1. wurtzite GaN, (10-10) face, 11.2 Å thick film: PBE+D3(BJ) (remark: doubtful: it includes the strain energy of another functional's geometry) surface energy σ 1.91 J/m^2
2. ZrAs2 (space group Pnma, no. 62): DFT-PBEsol formation enthalpy -0.93 eV atom⁻¹
3. Al6SbP2As3 (space group Cm, no. 8): GFN1-xTB (tight binding) volume 22.0 Å³ per atom
4. PbSe (space group Cmcm, no. 63), 2D form, 3-layer slab: GLLB-SC calculated minimum vertical band gap 1.907 eV [experiment: bulk PbSe (rocksalt, Fm-3m): smallest direct gap = 0.29 eV (300 K)]